DFT results

Compound; Case; Method; net adsorbate charge (Bader partitioning of the electron density) [e]; Adsorption-induced work function change [eV]; Highest-frequency harmonic mode of the adsorbate [cm-1]
TaF5* on Al-terminated Al3Ta(110) precovered by C2H5* at 2.9 nm⁻²; slab area 1.4 × 10⁻¹⁴ cm² per cell; rev-vdW-DF2; -2.30; 0.14; 575